{"formula": "AuCu4Sn", "sg": "F-43m, No. 216", "xc": "HSE06", "E_f [eV atom⁻¹]": -0.03}